Calculated properties

scandium tin oxide (Sc4Sn3O12) [No. 2]
functional: r2SCAN
electronic permittivity by r2SCAN: 4.33

3R-copper indium oxide
functional: r2SCAN
electronic permittivity by r2SCAN: 4.99

MgGaP12ON21 [No. 11]
functional: r2SCAN
electronic permittivity by r2SCAN: 4.36

yttrium(III) telluride [No. 166]
functional: r2SCAN
electronic permittivity by r2SCAN: 7.98